Simulation summary

formula & symmetry & system & method & remark & result \\
\hline
the aqueous cleavage of the Sn-O bond of Sn(OH)3-OSn(OH)3 (a cluster model of SnO2) by HF2⁻ & - & 3 further explicit waters, etchant at 1 mol/L, a path on which the metal first binds the new group & ωB97M-V/C-PCM//B3LYP-D4 & this method missed its lab check; the metal has fewer neighbors than in many solids, so may react far more easily than its film; the metal may hold too few waters; ωB97M-V's barriers on metals are below measured ones; forms with a further bridge, which can be much lower, were left out & Gibbs free energy barrier at 25 °C (largest rise from the reactants or any preceding minimum) 53.8 kJ/mol; log10 k (Eyring, per bond, k in s⁻¹, 25 °C, 1 M etchant) 3.4 \\
a-SiOCN containing 11 at.% H (Si$_{40}$O$_{40}$N$_{18}$C$_{10}$H$_{14}$ cell) & - & one HCl molecule, at one cell's bottleneck, in a ring of 9 Si, 2 C, 4 N and 3 O atoms, centred 1.8 Å from the nearest atom of the undisturbed glass, closest contact H to H 1.91 Å, at the transition state & r²SCAN+rVV10 & the glass is a bond-switching model; for the intact gas, which may also react with the glass & largest harmonic wavenumber of the guest species with the host immobilized 2830 cm⁻¹; harmonic vibrational frequency of the guest's 2nd highest mode with the glass atoms frozen 540 cm⁻¹; harmonic wavenumber ν̃ of the 3rd highest guest mode in a rigid glass matrix 380 cm⁻¹; guest harm. vib. freq. (4th highest, glass fixed) 230 cm⁻¹; guest harm. vib. freq. (5th highest, glass fixed) 170 cm⁻¹ \\
RuAl & Pm-3m & free-standing 2.32 nm thick (110) film, 11 atomic layers, 300 K, current along [1-10] & RPBE on rescaled r²SCAN geometries & not checked against measurements; functionals differ widely on its moments & width-normalised Sharvin conductance G$_{Sh}$/W 27.3 G₀/nm; Sharvin conductance per unit cross section G$_{Sh}$/A 0.902 ×10¹⁵ S/m²; conductance per unit cross section relative to bulk in the ballistic limit 0.679; conductivity normalised by its bulk value at the same constant τ 0.558 \\
CH$_{3}$CH$_{2}$CH$_{3}$ adsorbed on the Mo (111) facet & - & - & rev-vdW-DF2 & - & d$_{min}$(C–Mo), adsorbate C to surface Mo 2.69 angstrom; intra-adsorbate C–C bond length 1.52 angstrom \\
the aqueous cleavage of the Ge-O bond of GeCl(OH)2-OGeH3 (a cluster model of GeO2) by H3PO4 & - & 3 further explicit waters, etchant at 1 mol/L, associative path & PBE0-D3(BJ)/SMD//B3LYP-D4 & this method missed its lab check & Gibbs energy change ΔG for forming the prereaction complex from the separated reactants at 25 °C 6.8 kJ/mol; activation free energy from the separated reactants to the first transition state (Ge–O bond formation) at 25 °C 22.3 kJ/mol; Gibbs free energy of the first intermediate (adduct) relative to the separated reactants at 25 °C 5.7 kJ/mol; G$_{rel}$ of the 2nd TS (H transfer, 25 °C, reference: reactants at infinite separation) 18.0 kJ/mol; G(INT2, adduct) − G(separated reactants) at 25 °C 18.2 kJ/mol; ΔG of the product complex vs. separated reactants (25 °C) 30.5 kJ/mol \\
bare Co(0001) & - & reaction MoOF4 → MoOF3* + F*, 0.84 nm² cell, gas at 10 Pa & transition-state theory on optB88-vdW//r²SCAN+rVV10 & r2SCAN+rVV10 missed its lab check on sticking probabilities; no saddle was found; the adsorbed molecule has a nearly broken bond; the product can fall back, so it assumes a further step that takes 1 s & base-10 logarithm of the per-site net rate in s⁻¹ at 150 °C, assuming no competing reactions 4.2; base-10 logarithm of the per-site net rate in s⁻¹ at 250 °C, assuming no competing reactions 1.9; base-10 logarithm of the per-site net rate in s⁻¹ at 350 °C, assuming no competing reactions -0.5; base-10 logarithm of the per-site net rate in s⁻¹ at 450 °C, assuming no competing reactions -2.2 \\
reaction Ni(acac)2* → Ni(acac)* + acac* on Ni/Si-terminated NiSi(111) & - & acac: acetylacetonate & optB88-vdW//rev-vdW-DF2 & this method puts whole depositions too far uphill; an adsorbed state has a lower form, perhaps behind a barrier & energy change of the surface reaction, each species adsorbed on its own -2.44 eV \\
a-In–Ga–Zn–O with cation ratio In:Ga:Zn = 4:2:3 & - & In atom (bonded to 6 O; 2.77 Å from the defect) (the lower in shift of 2 such) at interstitial H (charge -1; as a hydroxyl; nearest metals Zn at 2.4 Å, Zn at 2.6 Å, Ga at 2.7 Å, In at 2.8 Å and In at 2.8 Å) & DFT (r2SCAN) & not checked against measurements; a learned potential made the glass; metals trap two of the electrons, and in HSE06 such forms are almost never as stable as charge +1; without the cell's charged background, about 0.2 eV higher per unit of positive charge; with the core hole its sign may differ & In 1s binding energy shift in the initial-state approximation, relative to the In mean in the pristine film 0.10 eV; In 1s BE shift (initial state only, same atom, defective minus pristine) 0.11 eV \\
Ge-substituted InGaZnO$_{4}$ (R3m, 25% of the Ga sublattice, 3.1×10²¹ cm⁻³) & - & layered Ga/Zn ordering, periodically repeated neutral impurities, r2SCAN lattice of the pure host crystal, spin-orbit coupling not included & HSE06 on r²SCAN geometries & not checked against measurements & Fermi level relative to the conduction band minimum of the undoped host at the same electron concentration with a jellium background 2.116 eV \\
a-Al$_{2}$O$_{3}$ (7.2 OH/nm²) & - & MoCl5 adsorbed on a full inhibitor layer of CF3COOH (bound by CF3COOH + OH* → C2O2F3* + H2O; 3.6 per nm²), in-plane cell area 1.11 nm² & rev-vdW-DF2//r²SCAN+rVV10 & not checked against measurements; includes a rearrangement of the surface; one patch of a glass that a learned potential made; the slab has a lower form & molecular adsorption energy, E(surface + molecule) − E(surface) − E(molecule) -0.56 eV \\
gaseous Si2I6 & - & from the crystal with space group R-3, 1 formula unit per primitive cell & rev-vdW-DF2 & - & dipole moment magnitude 0.00 D; minimum harmonic wave number 16 cm⁻¹; average Si–I bond length 2.456 angstrom; mean Si-Si bond length 2.355 Å \\
N_O in a-InGaZnO$_{4}$ & - & O site with Ga–O = 1.82 Å and In–O = 2.10, 2.11 Å before defect formation, E$_{F}$ = E$_{CBM}$, chemical potentials from ½N$_{2}$ and ½O$_{2}$ & hybrid DFT (HSE06) & a learned potential made the glass; not checked against measurements, and a related check on crystals missed; one site in one model & formation energy in charge state +1 5.84 eV; formation energy in charge state -1 4.33 eV \\